crystal	space group	theory	remark	highest zone-center phonon [cm⁻¹]
Ga2 Ir2 La1	I4/mmm	MACE-MPA-0 (machine-learned potential)	without LO-TO splitting	215
In1 La1 Lu2	P4/mmm	GGA-PBEsol	without LO-TO splitting	128